| compound | symmetry | method | mean Bader charge (Hf) [e] | mean Bader charge (Ni) [e] | mean Bader charge (Zn) [e] |
|---|---|---|---|---|---|
| Hf2Ni3Zn2 | R-3m, no. 166 | DFT-r2SCAN | 1.56 | -0.97 | -0.10 |